First-principles data

## CdRh2 (space group Fd-3m)
r2SCAN results
mass density: 10.88 g/cm3
mean nearest-neighbor separation: 2.729 Å
cell parameter a: 7.298 Å
Cd-site bond length averaged over the 16 nearest neighbours: 3.059 Å

## LaYSe₄ (space group C2/m)
PBEsol results
Debye temperature from elastic constants: 190.7 K

## In₃GaAl₂Sb₆ (space group Cm)
r2SCAN results
electron band mass: 0.04 m0

## InGa₂Al₂N₅ (space group Cm)
PBEsol results
ε∞ (isotropic average): 5.781
directionally averaged long-wavelength refractive index: 2.404

## GaAl₂As₃ (space group C222₁)
PET-OMAD-S (machine-learned potential) results
cell volume per atom: 22.9 Å3/atom

## ZnAlPSe (space group R3m), (0001) in-plane biaxial strain of +1.6%
r2SCAN results
relative change in the (0001) interplanar spacing: -0.839 %

## AgSn₂ (space group Fm3̄m), (111) in-plane biaxial strain of +0.8%
vdW-DF results
cell volume per atom: 28.5 Å3/atom

## HfIrPtNi (space group Pmmm), keeping the TiIrPtNi lattice
PBEsol results
magnetization M: 0.00 μB/atom

## GeSi₉C₂ (space group Pmm2)
HSE06 results
remark: without LO-TO splitting
highest-frequency Γ mode without LO–TO splitting: 656 cm-1

## In3AsSb2 (space group P3m1)
HSE06 results
electronic density of states near the Fermi level (within about 0.2 eV): 0.020 states/eV per atom

## SrZn₂GaGe (space group I4mm)
PBEsol results
cell volume per atom: 19.5 Å3/atom

## defect stannite ZnGa₂Se₄
r2SCAN results
highest zone-center phonon frequency of the computed cell: 271.5 cm-1

## TiNiCo₅ (space group P4/mmm)
EAM (force field) results
remark: doubtful: it relaxed to a cell whose proportions differ from the given one's by over 8%
cell volume per atom: 13.0 Å3/atom

## PbCO₂Cl (space group C2/m)
SCAN results
computed electronic band gap: 3.27 eV

## β-BeO, uniaxial strain ∥ [110]: -1%
LDA results
remark: without LO-TO splitting
highest-frequency Γ mode without LO–TO splitting: 991 cm-1
lab value: unstrained BeO (bromellite, P63mc): highest zone-centre phonon 1097 cm⁻¹ (Raman)

## Cu₁₀AgAu (space group C2/m)
r2SCAN results
electronic density of states near the Fermi level (within about 0.4 eV): 0.292 states/eV per atom
highest zone-center phonon frequency of the computed cell: 243.1 cm-1
mixing energy relative to Cu₅Au and Cu₅Ag in the Cmmm structure: -0.855 meV/atom